Computed values

Task: estimate the r2SCAN+rVV10 result for a free-standing (110) film of 8 cation layers cut from monoclinic (P21/c) ZrO2 (2×1 cell, bare) (remark: not checked against measurements).
Answer: longitudinal surface stress along the 10.58 Å edge of the surface cell (negative if compressive) -2.69 N/m, surface stress perpendicular to the 10.58 Å cell edge (tensile positive) 1.63 N/m and absolute value of the shear surface stress τ$_{xy}$ with x parallel to the 10.58 Å lattice vector 0.20 N/m

Task: estimate the transition-state theory on HSE06-D3(BJ)//r2SCAN+rVV10 result for MoCl5 adsorbed on a full inhibitor layer of (dimethylamino)trimethylsilane (bound by SiMe3(NMe2) + H* → SiC3H9* + C2H7N; 2.0 per nm²) on OH- and NH-terminated β-Si$_{3}$N$_{4}$(0001) (6.0 OH/nm², 6.0 NH/nm²) (1.50 nm² periodic slab, gas held at 10 Pa) (remark: not checked against measurements; the slab has a lower form; with estimated vibrations).
Answer: log10 of the equilibrium fractional coverage by the intact molecule at 400 °C, ignoring reactions -9.2

Task: estimate the ωB97X-D3(BJ) result for gaseous HfF4(PMe3)⁺ (doublet, cation of: tetrafluoro(trimethylphosphine)hafnium).
Answer: shortest centre–ligand Hf–F bond distance 1.890 Å, longest centre–ligand distance r$_{max}$(Hf–F) 1.912 Å, Hf–P interatomic distance 3.282 Å, smallest angle subtended at hafnium by two bonded fluorine atoms 105 °, widest angle at hafnium between two Hf–F bonds 114 ° and smallest angle between Hf–F and Hf–P bonds at the same Hf atom 66 °

Q: What does HSE06 on r2SCAN geometries give for an O atom (bonded to 2 In and 1 Ga; 3.08 Å from the defect) at interstitial H (charge +1; as a hydroxyl; nearest metals Zn at 2.4 Å, In at 2.5 Å, In at 2.7 Å, Ga at 3.0 Å and In at 3.0 Å) in amorphous oxide with a metal composition of In:Ga:Zn = 3:1:2 (remark: such values missed their lab check; a learned potential made the glass)?
A: The ¹⁷O C_Q is 5.37 MHz.

Q: What does LC-ωPBE-D3(BJ)/SMD//B3LYP-D4 give for the aqueous cleavage of the Ge-Si bond of Ge(OSiH3)2(SiH3)-SiH3 (a cluster model of SiGe under its native oxide) by HF (explicit solvation by 3 further H2O, 1 mol dm⁻³ etchant, by an associative mechanism) (remark: this method missed its lab check; ωB97M-V's barriers for Ge and SiGe are far above those from measured etch rates)?
A: The Gibbs free energy barrier at 25 °C (largest rise from the reactants or any preceding minimum) is 163.3 kJ mol⁻¹ and the log₁₀(k$_{TST}$/s⁻¹) per bond (25 °C, [etchant] = 1 M) is -15.8.

Task: estimate the HSE06-D3//r2SCAN+rVV10 result for Ga(NEt2)3 adsorbed on hydroxylated α-Al2O3(0001), with 15.3 bridging OH per nm² (coverage 0.73 per nm², intact) (remark: not checked against measurements; counts from the monomer, though the vapour can be largely dimers; a bond of the surface opens).
Answer: adsorption energy, defined as E(adsorbate/surface) − E(surface) − E(free adsorbate) -1.49 eV

Q: What does r2SCAN+rVV10//rev-vdW-DF2 give for atomic hydrogen adsorbed on copper (111) (remark: the same calculation in rev-vdW-DF2 missed its lab check)?
A: The formation energy relative to H$_{2}$(g) is -0.36 eV.

Task: estimate the LAK on r2SCAN geometries result for a Ga atom (bonded to 5 O; to 4 O without the defect; 1.94 Å from the defect) at an O vacancy (charge +2; the missing O was bonded to 1 In and 2 Ga; nearest metals In at 1.8 Å, Ga at 1.9 Å, Ga at 2.2 Å, Ga at 3.5 Å and Zn at 3.7 Å) in amorphous oxide with a metal composition of In:Ga:Zn = 1:2:1 (remark: such values missed their lab check; a learned potential made the glass; includes a lasting rearrangement of the glass).
Answer: nuclear quadrupole coupling constant C_Q of ⁷¹Ga 19.8 MHz